DFT results

ωB97M-V//PBE0-D3(BJ) predicts that the gas-phase reaction Hf(OiPr)4 + H2S → Hf(OiPr)3(SH) + iPrOH (remark: not checked against measurements) has a molar enthalpy of reaction, Δ_rH_m, at 298 K of 35.9 kJ mol⁻¹, a reaction Gibbs energy, ΔrG, at T = 298 K and p = 1 bar of 26 kJ mol⁻¹, a reaction Gibbs energy, ΔrG, at T = 500 K and p = 1 bar of 18 kJ mol⁻¹ and a reaction Gibbs energy, ΔrG, at T = 700 K and p = 1 bar of 9 kJ mol⁻¹.
r²SCAN+rVV10 gives SiH2I2 on β-Si3N4(0001) with surface coverages of 6.0 OH/nm² and 6.0 NH/nm² (adsorbed as the whole molecule, 0.67 per square nanometre) (remark: the surface is metastable, as it has a lower form) a shortest adsorbate-surface I(ads)···H(surf) contact (non-bonded) of 3.17 Å, a largest Δd(Si-H) on adsorption of 0.003 Å and a largest Δd(I-Si) on adsorption of -0.002 Å.
RPBE predicts that Pb solute at the Σ5(310)[001] STGB in fcc Au (area per solute atom of 0.54 nm²) (remark: only its sign in r2SCAN was checked against measurements) has a Rice-Wang change in work of separation per solute atom, solute at its most stable site on either fracture surface (negative if embrittling) of -0.37 eV.
HISS predicts that O_i near the a-Al2O3/a-InGaZn4O7 interface (d = 5.4 Å from interface 2 into a-Al2O3, bonding: 1 O (q = +2), 4 Al (q = -2)) (remark: one site in one model; shallow levels aren't counted; the defect moves or rebonds away from this site; its depth differs with its charge) has an equilibrium trap charge state with EF at Ev of a-InGaZn4O7 of 2 e and an equilibrium defect charge in the n-type limit, EF = EC of amorphous InGaZn4O7 of -2 e.
r²SCAN+rVV10 gives a single Cu adatom at a B-type step on Cu(111) with Sb in every other edge site (remark: the adatom is metastable, as it's lower once it enters or rearranges the surface; the added element's arrangement is assumed) an energy change on moving from the terrace to the foot of the step of -0.487 eV.
r²SCAN on HSE06 geometries gives a B substitutional on Ga in wurtzite GaN (charge +1, spin 1/2, about C3v symmetry, nucleus: Ga with 4 N at 1.93 to 2.05 Å, 5.2 Å from the atom with the most spin, mean of 3 alike) (remark: the isotropic part lacks core polarization; in a test radical the isotropic part was over 25% off the all-electron value) a gallium-69 contact hyperfine constant of -10.2 MHz and a dipolar hyperfine coupling T(⁶⁹Ga) (A∥ = A_iso + 2T) of 1.16 MHz.
PBEsol gives TiO2 (anatase, 8 f.u.) with P on 1 of the Ti sites and N on 1 of the O sites (most stable arrangement identified, P1 cell fully relaxed at 0 GPa, ideal anatase axis convention with a ≤ b) (remark: not checked against measurements) a lattice parameter a of 3.703 Å, a length of lattice vector b of 3.831 Å, a c of 9.691 Å, a formula-unit volume of 34.37 Å^3 and a max. cell-angle deviation from 90° of 0.8 degrees.
HSE06 on r²SCAN+rVV10 geometries predicts that Ce-doped Pca21 ZrO2, 12.5% of cation sites, with (100)-layered dopants occupying adjacent cation planes in sequence (Zr28Ce4O64 cell at zero stress, coherent polarization reversal via the tetragonal structure) (remark: not checked against measurements) has a ferroelectric switching barrier of 23.7 meV per formula unit.
LAK on r²SCAN geometries gives an H atom (neighbours Ga at 1.64 Å (which has 3 O), Zn at 1.68 Å (3 O); nearest O at 2.62 and 2.64 Å) at an O vacancy holding two H (charge +2; as one H on metal and a hydroxyl; the missing O was bonded to 1 In, 1 Ga and 1 Zn; nearest metals Zn at 1.7 Å, Ga at 2.0 Å, In at 2.8 Å, Zn at 3.3 Å and Zn at 3.3 Å) in a-InGaZnO (In:Ga:Zn = 5:1:6) (remark: such values missed their lab check, which had only other elements; a learned potential made the glass) a nuclear quadrupole coupling constant C_Q of ²H of 0.088 MHz and a quadrupole asymmetry parameter η of 0.24.
r²SCAN with semicore states predicts that a Ga atom (bonded to 4 O at 1.82 to 1.85 Å) in glassy InGaZnO4 (defect-free, melt-quenched sample 2) (remark: such values missed their lab check; a learned potential made the glass; the sign means little, as η is near 1) has a NQCC C_Q for Ga-71 of 12.1 MHz.
RPBE predicts that a regular Si-N bond near the interface of Si3N4 on the polar faces of GaN (1.1 Å into the amorphous Si3N4 from interface 2, the N face, (000-1), of GaN against Si3N4, total charge 0, reaction: Si-N + H2O → Si-OH + H-N) (remark: one path at one site in one model; the bonds that change differ from those named; an end point may not be fully relaxed; may include a change elsewhere in the stack; more than one step, with one saddle converged; not checked against measurements) has a transition-state energy relative to the isolated neutral site and gas-phase H2O of 2.35 eV.
G₀W₀@r²SCAN + r²SCAN+rVV10 relaxation energies gives Ir on Mo's site in 2H-MoS2 (P63/mmc) (remark: spin-orbit coupling matters here, and is left out; less sure for a partly filled d or f shell; not converged with the cell's size; not checked against measurements) a (+1/0) CTL above the VBM of 0.48 eV and a (0/−1) CTL above the VBM of 0.81 eV.
PBE0-D3(BJ) gives gaseous [ZnMe(OiPr)]2 a dipole moment of 0.22 D, an energy of the highest occupied molecular orbital of -7.06 eV, a calculated E_LUMO − E_HOMO of 6.65 eV, a zero point energy of 703.1 kJ mol⁻¹, an absolute entropy at 298 K (standard state) of 608 J/(mol K) and a harmonic wavenumber of the strongest infrared band of 1170 cm⁻¹.
scalar-relativistic PBE0 gives a two-atom system of uncharged Si and Zr in free space (spin treatment: unrestricted, state: lowest found) (remark: unlike r2SCAN's) a net number of unpaired spins at a separation of 1.5 Å of 0.00 and a net number of unpaired spins at a separation of 2.2 Å of 2.
r²SCAN with semicore states gives an O atom (bonded to 3 In and 1 Zn at 1.87 to 2.59 Å) in a-InGaZnO (In:Ga:Zn = 3:1:2) (defect-free, melt-quenched sample 1) (remark: such values missed their lab check; a learned potential made the glass) a NQCC C_Q for ¹⁷O of 4.07 MHz.
RPBE//rev-vdW-DF2 predicts that the Al(CH3)3/Ni(111) adsorption system (remark: the same calculation in rev-vdW-DF2 missed its lab check; some starts fell apart, so it may be short-lived) has an adsorption energy E_ads (negative = bound) of -0.16 eV and a formation energy referenced to solid Al and gas-phase CH4 and H2 of 1.95 eV.
HSE06 on r²SCAN geometries gives a Zn atom (bonded to 4 O at 1.90 to 2.02 Å) in amorphous indium zinc oxide with an atomic In:Zn ratio of 1:5 (defect-free, melt-quenched sample 2) (remark: such values missed their lab check; a learned potential made the glass) a ⁶⁷Zn quadrupole coupling constant (C_Q) of 19.8 MHz.
B2GP-PLYP-D3(BJ)//ωB97X-D3(BJ) gives the gas-phase dissociative electron attachment e⁻ + Cu(OH)2 → Cu(OH)⁻ + OH (remark: not checked against measurements; the double hybrid and the other functionals disagree) a thermochemical threshold at 0 K of 1.35 eV.
harmonic transition-state theory on rev-vdW-DF2 gives the MoSi2(10-11) surface reaction MoOI2* → MoI2* + O* (hexagonal crystal structure, Si-terminated slab) (remark: this method missed its lab check on barriers) a log10(kf/s⁻¹) at 200 °C of 3.4, a log10(kf/s⁻¹) at 300 °C of 5.1, a log10(kf/s⁻¹) at 400 °C of 6.2 and a log₁₀(k_−1/s⁻¹), reverse step, per site with θ = 1 for each reacting adsorbate, T = 300 °C of 7.7.
harmonic transition-state theory on r²SCAN+rVV10//rev-vdW-DF2 predicts that CCHCH2CCCHCHC* → CHCHCCCH2CHC* + C* on Ir(111) (remark: the same calculation in rev-vdW-DF2 missed its lab check on barriers) has a log10(kf/s⁻¹) at 200 °C of -5.3, a log10(kf/s⁻¹) at 300 °C of -2.1, a log10(kf/s⁻¹) at 400 °C of 0.1 and a log₁₀(k_−1/s⁻¹), reverse step, per site with θ = 1 for each reacting adsorbate, T = 300 °C of -1.4.
HSE06 (partly with r²SCAN force constants) + T-matrix and Boltzmann transport gives O on C's site in 4H-SiC (P63mc) (4H polytype, hexagonal (h) C site, neutral, O relaxed off the site, averaged over directions) (remark: the same calculation in r2SCAN missed its lab check; from a small supercell, whose images affect the defect strongly) a phononic thermal conductivity at 300 K with 1 × 10¹⁷ defects per cubic centimeter of 468 W m-1 K-1, a κph (T = 300 K, n_def = 1 × 10¹⁸ cm⁻³) of 441 W m-1 K-1, a kL (300 K, defect conc. 1e19 cm⁻³) of 336 W m-1 K-1 and a lattice thermal conductivity at 300 K for a defect concentration of 1 × 10²⁰ cm⁻³ of 161 W m-1 K-1.
transition-state theory on r²SCAN+rVV10 gives the reaction Si2H6 → SiH2(SiH3)* + H* on clean Si(100)-p(2×2) with buckled dimers (at a gas pressure of 10 Pa, in a 1.18 nm² simulation cell) (remark: this method missed its lab check on sticking probabilities; a lower path may exist; the product can fall back, so it assumes a further step that takes 1 s) a lg(r_net / s⁻¹) per site, competing pathways excluded, T = 150 °C of 4.5, a lg(r_net / s⁻¹) per site, competing pathways excluded, T = 250 °C of 4.2, a lg(r_net / s⁻¹) per site, competing pathways excluded, T = 350 °C of 3.7 and a lg(r_net / s⁻¹) per site, competing pathways excluded, T = 450 °C of 2.6.
rev-vdW-DF2 gives the surface reaction NO(ads) → N(ads) + O(ads) on Al/Ir-terminated IrAl(110) a N-O bond length in the transition state (breaking bond) of 1.85 Å, a transition-state imaginary-mode wavenumber with immobile slab atoms, sign dropped of 260 cm⁻¹, a q_Bader(ads) at the TS of -1.88 e and a zero-point energy correction to the forward activation energy of -0.06 eV.
PBE0-D3(BJ)/SMD//B3LYP-D4 predicts that the aqueous cleavage of the Ge-O bond of GeH2(SiH3)-OH (a cluster model of SiGe) by H3PO4 (3 further explicit waters, etchant at 1 mol/L, associative path) (remark: this method missed its lab check) has a relative Gibbs energy of the pre-reactive complex (25 °C, separated reactants as zero) of 11.5 kJ mol⁻¹, a ΔG at 25 °C from the separated reactants to the first transition state (Ge–O bond formation with hydrogen transfer) of 44.8 kJ mol⁻¹, a Gibbs energy of the addition intermediate at 25 °C measured from the isolated reactants of 13.0 kJ mol⁻¹ and a product-complex free energy at 25 °C, referenced to the free reactants of -6.5 kJ mol⁻¹.
RPBE ΔSCF on r²SCAN+rVV10 geometries predicts that a C atom (bonded to 3 H and C) of intact adsorbed BuSH on clean RuAl(110) slab (adsorbate coverage of 1.00 per nm²) (remark: not checked against measurements; at best metastable, as a reacted form is lower) has a core-level C 1s binding-energy shift (relative to C bonded to 3 H and C in gaseous BuSH, after adding the adsorbate-free surface's work function) of -1.49 eV.
PBEsol on r²SCAN+rVV10 geometries gives rutile TiO2 with 1 Er for Ti and 1 Ta for Ti in 8 formula units (lowest arrangement found, stress-free, space group Cm, the ideal rutile cell's axes a ≤ b) (remark: not checked against measurements) a site-averaged aa component of the Ta Born effective charge tensor of 6.95 e, a ⟨Z*bb⟩ of Ta of 6.95 e, an average dynamical effective charge of tantalum in the c direction of 8.51 e, a site-averaged aa component of the O Born effective charge tensor of -2.87 e, a ⟨Z*bb⟩ of O of -2.87 e and an average dynamical effective charge of oxygen in the c direction of -3.44 e.
r²SCAN on r²SCAN+rVV10 geometries gives Mg_Zn at the 180° (11-20) domain wall in wurtzite ZnO (armchair inversion domain boundary, defect charge state 0, one defect per 116 Å² of wall area, wall kept planar as it moves) (remark: not checked against measurements) a domain-wall step barrier through the defect, easier direction of 0.975 eV, an activation energy for the domain wall to step through the defect (harder direction) of 0.976 eV, a highest overall energy barrier for domain-wall motion past the defect in the easier direction of 0.980 eV, an Ea for domain-wall motion past the defect (overall, hard direction) of 0.980 eV and a domain-wall motion barrier without the defect, for the same wall area of 0.966 eV.
PBEsol predicts that the band of the antisymmetric Ru-O stretch of O bonded to C and three Ru (mixed with the skeletal bend at Ru bonded to O and 9 Ru; 2 modes per cell) at the reacting site before the step OMe* + H* → MeOH (earlier: MeOH dissociates at a bond to H) on clean Ru(0001) surface (computational cell 1.0 nm² in area) (remark: such values missed their lab check in r2SCAN+rVV10) has an intensity-weighted harmonic frequency ΣI_iω_i/ΣI_i of 333 cm⁻¹.
r²SCAN+rVV10 gives the removal of one surface atom as NH3(g) on AlN(0001), with NH2 on three in four of the top Al atoms and NH3 on the rest, after adsorbing 8.0 HF per nm² (1.00 nm² cell) (remark: not checked against measurements; an upper bound; the polar slab has an unscreened field) an E_removal (easiest site found, any ligands from the surface) of 0.53 eV.
r²SCAN+rVV10 gives a free-standing (110) film of 6 cation layers cut from tetragonal (P42/nmc) ZrO2 (indexed on a 3.6 × 3.6 × 5.2 Å cell, with 1 × (O replaced by NH) on each face per 26 Å² cell) (remark: not checked against measurements; it may have no barrier to the lower form; only metastable) a separation of cation layers 1 and 2 (layer 1 outermost, mean of the two faces) of 2.564 Å, a separation of cation layers 2 and 3 (layer 1 outermost, mean of the two faces) of 2.577 Å and a separation of cation layers 3 and 4 (layer 1 outermost, mean of the two faces) of 2.556 Å.
r²SCAN-D4//ωB97X-D3(BJ) predicts that the gas-phase dissociative electron attachment e⁻ + SiCl2(OtBu) → SiCl2⁻ + OtBu (remark: not checked against measurements) has a thermochemical threshold at 0 K of 1.88 eV.
ωB97M-V/C-PCM//B3LYP-D4 gives the aqueous Si(OH)F2-OSiH3 + HF2⁻ reaction (Si–O cleavage, SiO2 cluster model) (2 extra explicit H2O, [etchant] = 1 M, associative pathway) (remark: this method missed its lab check) a relative Gibbs energy of the pre-reactive complex (25 °C, separated reactants as zero) of 14.2 kJ mol⁻¹, a Gibbs free energy of the first transition state (Si-F bond formation) relative to the separated reactants at 25 °C of 16.3 kJ mol⁻¹, a relative free energy ΔG of the adduct IM1 at 25 °C (separated reactants taken as zero) of -7.7 kJ mol⁻¹, a Gibbs free energy of TS2 (Si–F bond formation and 3 H transfers) relative to the separated reactants at 25 °C of 31.5 kJ mol⁻¹, a ΔG(separated reactants → adduct Int2) at 25 °C of -23.9 kJ mol⁻¹ and a TS3 Gibbs energy vs. free reactants (3 H transfers, 25 °C) of 19.9 kJ mol⁻¹.